Calculated properties

niobium germanide Nb3Ge2 [P4/mbm], (100) surface plane, 13.6 Å thick film / optB88-vdW / WF 4.47 eV